Calculated properties

Formula	Symmetry	Functional	Result
Ba2CaO3	P-3m1	HSE	calculated minimum direct energy gap 3.79 eV
β-zirconium(IV) molybdate	-	r²SCAN	electronic part of the relative permittivity at the r²SCAN level 4.55